First-principles data

IrPt4Al5 (space group P4/m, no. 83) | TM | ΔEf: -0.88 eV per atom